- In2O3(111) (bixbyite, hydroxylated, bridging OH: 3.4 nm⁻²), surface In atom (bonded to 5 O, and to O of the adsorbate; 1.4 Å below the adsorbate-free surface's top heavy atom; one of 2 alike) beside reacted hexafluoroacetylacetone (enol) (split into C5HF6O2 (on In) and H (on O)), coverage 0.56 per nm²: r²SCAN ΔSCF on r²SCAN+rVV10 geometries (remark: its lab check passed, but had no case like this; other products may be lower) core-level In 3d5/2 binding-energy shift (relative to the substrate's own line) 0.31 eV, initial-state part of the In 3d5/2 shift (relative to the substrate's own line) 0.25 eV, final-state (screening) part of the In 3d5/2 shift (relative to the substrate's own line) 0.06 eV